When a substitutional Sb impurity at the Te site (site 2 of 3) in ZnCd5Se3Te3 in P3m1, no. 156 (substituted fraction x = 1/9) is calculated with hybrid DFT (HSE06) (remark: doubtful: it includes the strain energy of another functional's geometry), the substitutional energy is 2.09 eV.
We ran hybrid DFT (HSE06) on a substitutional Li impurity at the Zn site in GaZn2La3 in P4/mmm, no. 123 (substituted fraction x = 1/8) (remark: doubtful) and found that its substitutional energy is 0.55 eV.